First-principles data

trigonal TiSiC2 in P3m1, with the lattice vectors of ZrSiC2 / GW (G0W0@PBE) / computed band gap: 1.69 eV